Calculated properties

Li3NiH6 (R-3m) by DFT-r2SCAN => volumetric mass density 1.79 g/cc, E_compound − E_competing phases 75 meV atom⁻¹, E_coh 2.60 eV atom⁻¹, DOS at E_F 0.17 per eV per atom
Ti3Fe8Al (P3m1) by DFT-r2SCAN => volumetric mass density 6.53 g/cc, E_compound − E_competing phases 21 meV atom⁻¹, E_coh 4.78 eV atom⁻¹, DOS at E_F 0.54 per eV per atom
CuFeVO5 (C2/c) by r2SCAN+rVV10 => volumetric mass density 4.36 g/cc, E_compound − E_competing phases 60 meV atom⁻¹, E_coh 5.33 eV atom⁻¹
NiVOF5 (P-1) by r2SCAN+U+rVV10 => volumetric mass density 4.01 g/cc, E_compound − E_competing phases -10 meV atom⁻¹
V5O12 (P-1) by DFT-r2SCAN => volumetric mass density 3.80 g/cc, E_compound − E_competing phases 44 meV atom⁻¹, E_coh 5.84 eV atom⁻¹
LiLuGeO4 (P2/c) by DFT-r2SCAN => volumetric mass density 7.41 g/cc, E_coh 5.62 eV atom⁻¹
Ge2SiSe3 (Cm) by r2SCAN+rVV10 => volumetric mass density 5.09 g/cc, E_compound − E_competing phases 238 meV atom⁻¹, E_coh 3.60 eV atom⁻¹
ordered Rb0.5Na0.5InTe2 (P4/mcc) by DFT-r2SCAN => volumetric mass density 5.11 g/cc, E_compound − E_competing phases 9 meV atom⁻¹, E_coh 2.78 eV atom⁻¹
FeNi (Pm-3m) by DFT-r2SCAN => volumetric mass density 8.29 g/cc, E_compound − E_competing phases 141 meV atom⁻¹, E_coh 4.62 eV atom⁻¹, DOS at E_F 1.24 per eV per atom [lab value: FeNi (tetrataenite, P4/mmm): density = 8.275 g/cm³ (calculated from cell)]
chlorine nitrate (Cmc21) by r2SCAN+D4 => volumetric mass density 2.02 g/cc, E_compound − E_competing phases 58 meV atom⁻¹
Ti2RuOs3Ge2 (P4/nmm) by DFT-r2SCAN => volumetric mass density 13.53 g/cc, E_compound − E_competing phases 0 meV atom⁻¹, E_coh 6.49 eV atom⁻¹, DOS at E_F 0.01 per eV per atom
LiGdCuBr5 (I-4) by r2SCAN+rVV10 => volumetric mass density 4.70 g/cc, E_coh 3.69 eV atom⁻¹
thallium hafnium bromide (Fm-3m) by DFT-PBE => volumetric mass density 5.68 g/cc, E_compound − E_competing phases -24 meV atom⁻¹, E_coh 3.28 eV atom⁻¹
CsCuF4 (I4/mcm) by DFT-r2SCAN => volumetric mass density 3.84 g/cc, E_compound − E_competing phases 46 meV atom⁻¹, E_coh 3.49 eV atom⁻¹
Na2CuBe3P3 (Cmcm) by r2SCAN+rVV10 => volumetric mass density 2.60 g/cc, E_coh 3.60 eV atom⁻¹
CaMgCu2As2 (R-3m) by DFT-r2SCAN => volumetric mass density 5.01 g/cc, E_compound − E_competing phases 27 meV atom⁻¹, E_coh 3.58 eV atom⁻¹